First-principles data

bare zinc-blende ZnS(110), S atom (bonded to H and C, and to Zn of the surface) of intact adsorbed EtSH, surface concentration Γ = 0.82 nm⁻² | PBEsol ΔSCF on r2SCAN+rVV10 geometries (remark: not checked against measurements) | core-level S 2p3/2 binding-energy shift (relative to S bonded to H and C in gaseous EtSH) -0.12 eV